Calculated properties

Crystal, Space group, Method, Result
Ce2NiO2Se2, P-4m2, r2SCAN meta-GGA, distance between the nearest nickel and selenium atoms 2.33 Å; distance between the nearest cerium and oxygen atoms 2.35 Å
RhPt, C2/m, r2SCAN meta-GGA, smallest rhodium–rhodium separation d_min 2.69 Å; distance between the nearest rhodium and platinum atoms 2.71 Å
MgGaSnS4, Imma, r2SCAN meta-GGA, distance between the nearest gallium and sulfur atoms 2.30 Å; distance between the nearest magnesium and sulfur atoms 2.59 Å; distance between the nearest tin and sulfur atoms 2.66 Å
Sr6PdAu2N, P21/c, r2SCAN meta-GGA, distance between the nearest strontium and nitrogen atoms 2.60 Å; distance between the nearest strontium and palladium atoms 3.02 Å; distance between the nearest strontium and gold atoms 3.17 Å
AgMnIn2Se4, Fmm2, r2SCAN+rVV10, distance between the nearest manganese and selenium atoms 2.52 Å; distance between the nearest indium and selenium atoms 2.65 Å; distance between the nearest silver and selenium atoms 2.66 Å
Ba5Re3O15Br, P63cm, r2SCAN meta-GGA, distance between the nearest rhenium and oxygen atoms 1.74 Å; distance between the nearest barium and oxygen atoms 2.73 Å; distance between the nearest barium and bromine atoms 3.46 Å
Ba2PtInO6, R-3m, r2SCAN meta-GGA, distance between the nearest platinum and oxygen atoms 1.96 Å; distance between the nearest indium and oxygen atoms 2.08 Å; distance between the nearest barium and oxygen atoms 2.90 Å
MgPd2Sn, Fm-3m, r2SCAN meta-GGA, distance between the nearest magnesium and palladium atoms 2.79 Å; distance between the nearest palladium and tin atoms 2.79 Å
NbAsO4, Pnna, r2SCAN meta-GGA, distance between the nearest arsenic and oxygen atoms 1.81 Å; distance between the nearest niobium and oxygen atoms 1.84 Å
BaY2Se4, Cmcm, r2SCAN+rVV10, distance between the nearest yttrium and selenium atoms 2.76 Å; distance between the nearest barium and selenium atoms 3.17 Å
HfTiFe4, P-3m1, r2SCAN meta-GGA, smallest iron–iron separation d_min 2.43 Å; distance between the nearest titanium and iron atoms 2.78 Å; distance between the nearest hafnium and iron atoms 2.88 Å
Au8Al3, R-3c, r2SCAN meta-GGA, distance between the nearest gold and aluminum atoms 2.59 Å
TiWNi14, P4/mmm, r2SCAN meta-GGA, smallest nickel–nickel separation d_min 2.47 Å; distance between the nearest titanium and nickel atoms 2.50 Å; distance between the nearest tungsten and nickel atoms 2.50 Å
C11H12O6, P-1, r2SCAN+rVV10, distance between the nearest hydrogen and oxygen atoms 1.01 Å; distance between the nearest carbon and hydrogen atoms 1.08 Å; distance between the nearest carbon and oxygen atoms 1.23 Å; smallest carbon–carbon separation d_min 1.38 Å
K3Sr2US6, C2/m, r2SCAN+rVV10, distance between the nearest uranium and sulfur atoms 2.65 Å; distance between the nearest strontium and sulfur atoms 2.97 Å; distance between the nearest potassium and sulfur atoms 3.13 Å
CdSn2F6, P-1, r2SCAN+rVV10, distance between the nearest tin and fluorine atoms 2.06 Å; distance between the nearest cadmium and fluorine atoms 2.26 Å
SrCaNp2O8, C2/m, r2SCAN+U, distance between the nearest neptunium and oxygen atoms 1.94 Å; distance between the nearest calcium and oxygen atoms 2.38 Å; distance between the nearest strontium and oxygen atoms 2.50 Å
Rb2CuF5, P4/mmm, r2SCAN meta-GGA, distance between the nearest copper and fluorine atoms 1.88 Å; distance between the nearest rubidium and fluorine atoms 2.92 Å
Ti6RhZn5, Immm, r2SCAN meta-GGA, distance between the nearest titanium and rhodium atoms 2.69 Å; distance between the nearest titanium and zinc atoms 2.70 Å
CsLiCoSe2, I-4m2, r2SCAN+rVV10, distance between the nearest cobalt and selenium atoms 2.48 Å; distance between the nearest lithium and selenium atoms 2.48 Å; distance between the nearest cesium and selenium atoms 3.69 Å
NiAsTe, P21/c, r2SCAN meta-GGA, distance between the nearest nickel and arsenic atoms 2.40 Å; distance between the nearest nickel and tellurium atoms 2.57 Å
MgCr6P4, P-6m2, r2SCAN meta-GGA, distance between the nearest chromium and phosphorus atoms 2.35 Å; distance between the nearest magnesium and phosphorus atoms 2.78 Å
(HNO3)(XeF2), Pnma, r2SCAN+rVV10, distance between the nearest hydrogen and oxygen atoms 0.99 Å; distance between the nearest nitrogen and oxygen atoms 1.20 Å; distance between the nearest hydrogen and fluorine atoms 1.67 Å; distance between the nearest xenon and fluorine atoms 1.99 Å
MnNb2Te6, C2/m, r2SCAN+rVV10, distance between the nearest manganese and tellurium atoms 2.69 Å; distance between the nearest niobium and tellurium atoms 2.77 Å